Calculated properties

α-cristobalite SiO2(101) slab bearing 4.9 single silanols (≡Si-OH) per square nanometer of surface, band of the O-H stretch of OH bonded to Si (the higher in wavenumber of 2 such; one mode per cell) at the reacting site after the step O-SiMe3* + Si2Cl6 → O-Si(SiCl3)Cl2* + SiMe3Cl (earlier: SiMe3(NMe2) binds at O-H and loses NMe2 as HNMe2; SiCl3 = trichlorosilyl), in-plane cell area of 1.6 nm² / PBEsol (remark: such values missed their lab check in r2SCAN+rVV10; the product may have lower forms) / ν̃_harm: 3669 1/cm